r2SCAN+U predicts that ZnCoPuO₆ (space group No. 163) has a Co–O nearest-neighbor distance of 1.91 Å, a Pu–O nearest-neighbor distance of 2.01 Å and a Zn–O nearest-neighbor distance of 2.11 Å.

r2SCAN+rVV10 predicts that SrIn₃Bi₂ (space group No. 12) has a Sr-site Vzz of 0.93 ×10²¹ V/m², an EFG asymmetry parameter η at the Sr site of 0.96, a magnitude of the Sr quadrupole coupling constant of 6.89 MHz and a Sr NQR frequency ν_NQR (highest line) of 1.06 MHz.

r2SCAN predicts that MnPd₄Te (space group No. 12) has a theoretical SOC-corrected band gap of 0.00 eV.

r2SCAN predicts that Pd₃Zn₂Si (space group No. 65) has a formation energy per atom of -0.52 eV per atom.